Crystal  Case  Method  Remark  Net Pt growth per cycle (100 °C) [atoms/nm²]  Net Pt growth per cycle (200 °C) [atoms/nm²]  Net Pt growth per cycle (300 °C) [atoms/nm²]  Net Pt growth per cycle (400 °C) [atoms/nm²]
thermal ALD of Pt on Pt(111) from Pt(acac)2, then NH3  doses: 10 Pa for 2 s then 100 Pa for 10 s, with 5 s purges, acac: acetylacetonate  a mean-field microkinetic model on RPBE//rev-vdW-DF2 (worse than guessing on published processes)  this model missed its lab check; the model has no sink for the precursor's carbon, so any that stays limits growth; no growth of Pt; that may be false, as this functional puts deposition too far uphill  0.00  0.00  0.00  0.00